Simulation summary

Within HSE06, CuAg2Al3O6 (space group C2/m) (remark: doubtful: it includes the strain energy of another functional's geometry) is found to have an excess enthalpy over a mechanical mixture of R-3m CuAlO2 and R-3m AgAlO2 of 12.66 meV per atom.